DFT results

Calculations on monoclinic Al2As2BGaSb2 (Cm) with DFT-LDA yield a mixing energy relative to GaAlAsSb and BAlAsSb in the Cm structure of -27.98 meV per atom.